Calculated properties

Q: What does r2SCAN meta-GGA give for an O atom (bonded to 2 In and 2 Ga; 2.76 Å from the defect) at an O vacancy (charge 0; the missing O was bonded to 1 In, 1 Ga and 1 Zn; nearest metals Ga at 1.8 Å, In at 2.1 Å, Zn at 2.4 Å, Ga at 2.8 Å and Ga at 3.2 Å) in amorphous InGaZnO4 (remark: not checked against measurements; a learned potential made the glass; it may ionize in a larger cell; with the core hole its sign may differ)?
A: The initial-state contribution to the O 1s binding energy shift from the average over O atoms in the defect-free film is 0.56 eV and the O 1s binding energy shift in the initial-state approximation, relative to the same atom without the defect is 0.06 eV.